Simulation summary

single Cu adatom at an Ge-substituted close-packed step of Cu(100), with every second edge atom replaced by Ge by transition-state theory on r²SCAN+rVV10 (remark: this method missed its lab check on barriers; the added element's arrangement is assumed) => interlayer mass-transport rate per path, hopping mechanism, downward, at 25 °C 0.18 s⁻¹, interlayer mass-transport rate per path, hopping mechanism, downward, at 100 °C 86 s⁻¹, interlayer mass-transport rate per path, hopping mechanism, downward, at 250 °C 98000 s⁻¹, interlayer mass-transport rate per path, hopping mechanism, downward, at 400 °C 4.9e+06 s⁻¹
single Ti adatom at an A step (with a square microfacet) of Ru(0001) by transition-state theory on PBEsol (remark: the same calculation in r2SCAN+rVV10 missed its lab check on barriers) => interlayer mass-transport rate per path, hopping mechanism, downward, at 25 °C 56 s⁻¹, interlayer mass-transport rate per path, hopping mechanism, downward, at 100 °C 7900 s⁻¹, interlayer mass-transport rate per path, hopping mechanism, downward, at 250 °C 2.2e+06 s⁻¹, interlayer mass-transport rate per path, hopping mechanism, downward, at 400 °C 5.2e+07 s⁻¹
single Rh adatom at a B-type step on Rh(111) with 50% Ag in the edge row, at every other site by transition-state theory on RPBE with PBEsol's prefactor (remark: the same calculation in r2SCAN+rVV10 missed its lab check on barriers; the adatom is metastable, as it's lower once it enters or rearranges the surface; the added element's arrangement is assumed) => interlayer mass-transport rate per path, hopping mechanism, downward, at 25 °C 7.2e-09 s⁻¹, interlayer mass-transport rate per path, hopping mechanism, downward, at 100 °C 0.00010 s⁻¹, interlayer mass-transport rate per path, hopping mechanism, downward, at 250 °C 5.2 s⁻¹, interlayer mass-transport rate per path, hopping mechanism, downward, at 400 °C 2200 s⁻¹
single Ir adatom at a B-type step on Ir(111) with 50% Al in the edge row, at every other site by transition-state theory on PBEsol with r²SCAN+rVV10's prefactor (remark: the same calculation in r2SCAN+rVV10 missed its lab check on barriers; the adatom is metastable, as it's lower once it enters or rearranges the surface; the added element's arrangement is assumed) => interlayer mass-transport rate per path, hopping mechanism, downward, at 25 °C 0.0082 s⁻¹, interlayer mass-transport rate per path, hopping mechanism, downward, at 100 °C 6.5 s⁻¹, interlayer mass-transport rate per path, hopping mechanism, downward, at 250 °C 13000 s⁻¹, interlayer mass-transport rate per path, hopping mechanism, downward, at 400 °C 890000 s⁻¹